Simulation summary

Within HSE06 ΔSCF on r2SCAN+rVV10 geometries, a surface O atom (bonded to H and Ge, and to In of the adsorbate; 1.1 Å below the adsorbate-free surface's top heavy atom) beside reacted InMe3 (split into C2H6In (on O) and CH3 (on Ge)) on Ge(100)-(2×1), with one OH and one H on each dimer, and every OH on the same side of the row (coverage 0.78 per nm²) (remark: its lab check passed, but had no case like this; other products may be lower) is found to have a BE(O 1s) relative to E_vac of the surface prior to adsorption (single-line experimental calibration) of 535.57 eV.
The etch step *Al + *NH2 + HF(g) + NH3(g) → *Al-F + NH3(g) + NH3(g) (HF turning NH2 into NH3, with NH3 as the proton's relay) on (10-10)-oriented AlN with one Al–NH2 bond per surface Al and one N–H bond per surface N (0.93 nm² slab model) was studied in RPBE//r2SCAN+rVV10 (remark: not checked against measurements; includes a rearrangement after desorption), where its total desorption energy of the two gaseous products equals -1.15 eV.
Within HSE06 ΔSCF on r2SCAN+rVV10 geometries, a surface Zr atom (bonded to 6 O, and to S of the adsorbate; 1.1 Å below the adsorbate-free surface's top heavy atom) beside reacted EtSH (split into C2H5S (on Zr) and H (on O)) on bare monoclinic ZrO2(001) (coverage 0.93 per nm²) (remark: its lab check passed, but had no case like this; the surface is metastable, as it has a lower form; other products may be lower; less sure for a transition metal in a compound) is found to have a Zr 3d5/2 core-level shift with respect to the substrate line of 0.12 eV.
Within PBEsol ΔSCF on r2SCAN+rVV10 geometries, a C atom (in C9H23HfN2O; bonded to 3 H and N; 3.9 Å above the adsorbate-free surface's top heavy atom) of the adsorbed product of the step O-Hf(NEtMe)3* + iPrOH → O-Hf(NEtMe)2(OiPr)* + HNEtMe (earlier: Hf(NEtMe)4 binds at O-H and loses NEtMe as HNEtMe) on α-cristobalite SiO2(101) with 4.9 Q³ silanols/nm² (adsorbate coverage of 0.61 per nm²) (remark: not checked against measurements; the product may have lower forms) is found to have a C 1s CLS referenced to C bonded to 3 H and N in free Hf(NMeEt)4, average of 4 like atoms of -0.18 eV.